Task: estimate the r²SCAN+rVV10 result for the reaction O-VOCl2* + H2O → O-VCl2(OH)2* (addition across a double bond; following O-H* + VOCl3 → O-VOCl2* + HCl; the grafted V is bonded to one O of the surface) on α-cristobalite SiO2(101) terminated by 4.9 non-geminal single silanol groups per nm² (1.63 nm² cell).
Answer: Bader atomic charge Q(V) of the reacting atom in the transition-state structure 2.23 e

Task: estimate the TASK on r²SCAN geometries result for bulk GaAs (F-43m) in which 3.12% of the gallium sites are occupied by calcium (impurity density 6.9×10²⁰ cm⁻³) (periodic array of neutral dopants, at the undoped r2SCAN lattice, no spin-orbit coupling) (remark: not checked against measurements).
Answer: Fermi level position below the valence band maximum of the undoped host at the same hole concentration with a jellium background 0.235 eV

Q: What does HSE06 ΔSCF on r²SCAN+rVV10 geometries give for an O atom (in C4H10AlO4; bonded to C and Al; accepting an H bond from O) of the adsorbed product of the step O-AlMe(OiPr)* + O3 → O-Al(OiPr)(OOOMe)* (earlier: AlMe2(OiPr) monomer binds at O-H and loses Me as CH4) on hydroxylated α-Al2O3(0001) surface with 15.3 bridging OH groups per nm² (coverage 0.73 per nm²) (remark: its lab check passed, but had no case like this; the product may have lower forms)?
A: The EB(O 1s) (adsorbate-free surface E_vac = 0, calibrated to one experimental line) is 534.65 eV and the XPS chemical shift of O 1s from the substrate component is 0.49 eV.

Task: estimate the HSE06 hybrid DFT result for a substitutional phosphorus impurity at the silicon site next to a substitutional phosphorus impurity at the silicon site in tetragonal HfSiO4 [I41/amd, #141] (charge -1, spin 1/2, about C1 symmetry, nucleus: O with 1 P at 1.58 Å and 2 Hf at 2.17 to 2.35 Å, 3.15 Å from the atom with the most spin) (remark: this charge is never the stable one).
Answer: Fermi contact hyperfine coupling a_iso of ¹⁷O -17.6 MHz, axial component of the ¹⁷O hyperfine tensor, (A∥ − A_iso)/2 -3.05 MHz, oxygen-17 quadrupole coupling constant (QCC) -5.58 MHz, asymmetry parameter η 0.64, Voronoi atomic spin population ρ 0.020 electrons and s-projected spin magnetization within the atom's PAW sphere 0.002 electrons

Task: estimate the HSE06 on r²SCAN geometries result for an O atom (bonded to 3 In at 2.07 to 2.21 Å) in amorphous In2O3 (defect-free, quenched sample 6) (remark: such values missed their lab check; a learned potential made the glass).
Answer: ¹⁷O quadrupole coupling C_Q (eQV_zz/h) 3.54 MHz

Task: estimate the TASK on r²SCAN geometries result for cubic BN (F-43m) with Cd at 1.56% of the B positions and a dopant density of 1.3 × 10²¹ /cm³ (periodic array of neutral dopants, at the undoped r2SCAN lattice, no spin-orbit coupling) (remark: not checked against measurements; the valence band edge is ill-defined).
Answer: theoretical average energy of the lowest minority-spin dopant band in the gap above the VB edge 0.28 eV, theoretical lower edge of the lowest minority-spin in-gap impurity band relative to the VBM 0.07 eV, theoretical lowest minority-spin in-gap IB top above the VBM 0.84 eV, lowest in-gap impurity-band occupancy (minority spin) 98 %, share on Cd of the lowest minority-spin impurity band in the gap 24 % and share of the lowest minority-spin intragap impurity band carried by the host atoms adjacent to the Cd dopant 46 %

Q: What does RPBE//rev-vdW-DF2 give for the reaction TiCl* + H* → Ti* + HCl* on Si/Ti-terminated Ti5Si3(0001) (remark: the program warned about an electronic state; the path's real top is probably higher; probably too high; only an estimate, as no saddle converged; the top lies below the separated reactants or products)?
A: The barrier height from the separately adsorbed reactants is 3.11 eV.

Q: What does ωB97M-V/SMD//B3LYP-D4 give for the cleavage of the Si–O bond by HF in water for the SiH2(GeH3)-OH cluster model of SiGe (3 further explicit waters, etchant at 1 mol/L, associative path) (remark: this method missed its lab check)?
A: The in vacuo electronic energy contribution to the free energy of activation at 25 °C is 47.7 kJ mol⁻¹, the implicit-solvent correction to the activation free energy at 25 °C is -49.4 kJ mol⁻¹, the ΔZPVE term in ΔG‡ (25 °C) is 9.6 kJ mol⁻¹, the thermal enthalpy contribution to the Gibbs free energy of activation at 25 °C is -1.6 kJ mol⁻¹ and the entropic contribution (−TΔS‡) to the Gibbs free energy of activation at 25 °C is 51.7 kJ mol⁻¹.

Q: What does HSE06 ΔSCF give for a Si atom (bonded to 3 C at 1.90 to 1.91 Å and 1 Si at 2.59 Å; 2.8 Å from the defect's centre; 0.5 Å into the 4H-SiC from the interface at the Si face (0001) of 4H-SiC) at an O vacancy with added 2 H (charge +2; 1.2 Å into the amorphous SiO2 from the interface at the Si face (0001) of 4H-SiC) in a stack of SiO2 on 4H-SiC(0001) and (000-1) (remark: atoms' shifts narrowly missed their lab check; one small model of the interface; the passivant doesn't stay bonded at the defect; the frozen core made Si's shifts 12% too large in test molecules)?
A: The defect-induced shift in the Si 2p binding energy of the same atom is 0.63 eV.

Task: estimate the r²SCAN+rVV10 result for the etch step *GaCl2 + HCl(g) → *GaCl2-Cl + H (on 1 N), where Cl is shared with Ga and Ga (HCl splitting its H-Cl bond) on GaN(0001):Cl (3 Cl per 4 top Ga) (1.05 nm² cell) (remark: the polar slab has an unscreened field; the saddle covers only a later part of the step).
Answer: r(Ga-Cl) at the TS, bond formed 2.60 Å, chlorine-hydrogen distance in the transition-state geometry, for the bond that breaks 1.51 Å and lower bound on the imaginary frequency of the transition state 933 cm-1

Q: What does HSE06 hybrid DFT give for a substitutional niobium impurity at the hafnium site next to a substitutional yttrium impurity at the hafnium site in m-HfO2 (charge -1, spin 1/2, about C1 symmetry, nucleus: Hf with 7 O at 2.06 to 2.25 Å, 3.44 Å from the atom with the most spin) (remark: hardly checked against measurements for such a metal; the isotropic part lacks core polarization)?
A: The ¹⁷⁷Hf A-tensor eigenvalue of smallest magnitude is 7.41 MHz, the intermediate-magnitude principal value of the ¹⁷⁷Hf hyperfine tensor is 7.82 MHz and the hafnium-177 hyperfine interaction tensor eigenvalue farthest from zero is 8.06 MHz.

Q: What does HSE06 ΔSCF on r²SCAN geometries give for a substitutional silver impurity at the zinc site next to the lithium interstitial in B4 ZnO (charge 0, atom: Li with 3 O at 1.84 to 1.98 Å, 5 Zn at 2.42 to 2.64 Å and 1 Ag at 2.51 Å, part of the defect) (remark: such values missed their lab check, which had only other elements)?
A: The Li 1s core-level binding energy shift relative to substitutional Li on the Zn site in charge state -1 is 1.82 eV.

Q: What does r²SCAN ΔSCF give for a substitutional fluorine impurity at the oxygen site next to the hydrogen interstitial in wurtzite BeO [P63mc, #186] (charge -2, atom: Be with 1 H at 1.40 Å, 3 O at 1.71 to 1.93 Å, 1 F at 1.75 Å and 2 Be at 2.07 to 2.20 Å, 1.4 Å from the defect) (remark: such values missed their lab check, which had only other elements)?
A: The EB(Be 1s) − EB(Be 1s, perfect crystal) is -2.06 eV.

Q: What does TASK on r²SCAN geometries give for BAs (F-43m) with Ge on 1.56% of the B sites (5.7×10²⁰ cm⁻³) (periodic array of neutral dopants, at the undoped r2SCAN lattice, no spin-orbit coupling) (remark: not checked against measurements)?
A: The Fermi level relative to the conduction band minimum in the rigid-band model of the undoped host with the same number of electrons is 0.205 eV and the g(EF) of the undoped host in the rigid-band model at equal electron concentration is 4.4e+21 per eV per cm³.

Q: What does rev-vdW-DF2 give for the splitting of surface-bound CH3CH2I into surface-bound CH2CH2I and H on the molybdenum (110) surface already carrying 2.3 ethylcyclopentadienyl ligands per square nanometer (1.75 nm² cell) (remark: this method missed its lab check on clean surfaces' barriers; the path may rise further; any barrier to entering the layer is left out; only an estimate, as no saddle converged; a reactant or product has no intact minimum; further bonds break past the saddle)?
A: The transition-state energy referenced to the vapor-phase reactant is -0.48 eV.

Q: What does HISS give for an O vacancy in the interface region of SiO2 on relaxed Si0.25Ge0.75(001) (0.1 Å into the Si0.25Ge0.75 from interface 1, total charge 0, reaction: Si-Si + H2 → Si-H + H-Si) (remark: one path at one site in one model; may include a change elsewhere in the stack; the reactants have a lower arrangement; not checked against measurements)?
A: The forward activation energy is 2.31 eV and the energy difference between final and initial states, E_f − Ei is -0.04 eV.

Task: estimate the r²SCAN ΔSCF on r²SCAN+rVV10 geometries result for a surface Ta atom (bonded to H and 10 Ta, and to C and O of the adsorbate; 0.1 Å above the adsorbate-free surface's top heavy atom) beside reacted AlMe2(OiPr) (split into C5H12AlO (on Ta) and H (on Ta)) on pristine tantalum (110) substrate (coverage 0.81 per nm²) (remark: its lab check passed, but had no case like this; other products may be lower).
Answer: EB(Ta 4f7/2) (EF = 0, calibrated to one experimental line) 22.34 eV, XPS chemical shift of Ta 4f7/2 from the substrate component 0.78 eV, Ta 4f7/2 initial-state shift vs. the substrate line 0.88 eV and final-state relaxation term in BE(Ta 4f7/2) − BE(substrate Ta 4f7/2) -0.10 eV

Task: estimate the PW6B95-D3(BJ)//ωB97X-D3(BJ) result for the pre-reactive complex for the protonolysis reaction Ta(CH3O)2I3 + CH3OH → Ta(CH3O)3I2 + HI in the gas phase (singlet) (remark: not checked against measurements).
Answer: enthalpy relative to the separated reactants at 298 K -71.7 kJ mol⁻¹

Q: What does r²SCAN+rVV10 give for an isolated W atom adsorbed on Ru(0001) covered by two pseudomorphic Ag overlayers (remark: the adatom is metastable, as it's lower once it enters or rearranges the surface; the adatom is partly embedded, or the surface buckles under it; the added element's arrangement is assumed)?
A: The nearest-neighbour distance to Ag at the preferred adsorption site is 2.61 Å, the height above the topmost atom of the clean surface at the most stable adsorption site is 2.00 Å and the magnitude of the Hirshfeld atomic spin population N↑ − N↓ of the adatom at the minimum-energy site is 3.96 Bohr magnetons.

Task: estimate the rev-vdW-DF2 result for SiH2Cl2 on Si-terminated NiSi2(111) with 15.6 Ni atoms per nm² preadsorbed (1.15 nm² cell) (remark: this method missed its lab check on clean surfaces; an adsorbed state may be short-lived; it may split as it lands).
Answer: E_ads (negative if bound) -1.84 eV

Task: estimate the harmonic transition-state theory on r²SCAN+rVV10//rev-vdW-DF2 result for O3* → O2* + O* on Rh(211) precovered with 7.5 O/nm² (1.07 nm² cell) (remark: the same calculation in rev-vdW-DF2 missed its lab check on clean surfaces' barriers; an adsorbed state may be short-lived; the layer rearranges into a higher form than its reference, and a lower one may exist; no saddle, as the path falls straight to the products; the slab's lower magnetic state isn't used).
Answer: log10 kb (s⁻¹ per site, unit coverages) at 300 °C -3.1

Task: estimate the r²SCAN+rVV10//rev-vdW-DF2 result for the reaction CoCp(CO)2* → Co(cyclo[CCHCHCHCH])(CO)2* + H* on Si-terminated CoSi2(111) precovered with 6.1 Co per nm² (1.49 nm² cell) (remark: the same calculation in rev-vdW-DF2 missed its lab check on clean surfaces' barriers; may include the slab's own magnetism; an adsorbed state may be short-lived; it may split as it lands).
Answer: activation energy from the adsorbed reactant 0.40 eV

Task: estimate the r²SCAN on r²SCAN+rVV10 geometries result for V-doped 2H-MoTe2 (P63/mmc) with 2% of Mo sites substituted (2.6×10²⁰ cm⁻³) (bulk layered crystal, periodic array of neutral dopants, at the undoped r2SCAN+rVV10 lattice, no spin-orbit coupling) (remark: the same calculation in HSE06 missed its lab check).
Answer: theoretical Δ(EC − EV) of the pristine host with the same density p of jellium-compensated holes 0.003 eV

Q: What does HSE06 on r²SCAN geometries give for (311) cleavage of cubic C [Fd-3m, #227] (cut between atomic planes 0.80 Å apart, reconstructed in a cell of 4.36 × 5.03 Å at 107°) (remark: not checked against measurements)?
A: The relaxed cleavage energy (sum over both faces, most stable structure found in r2SCAN) is 9.74 J/m².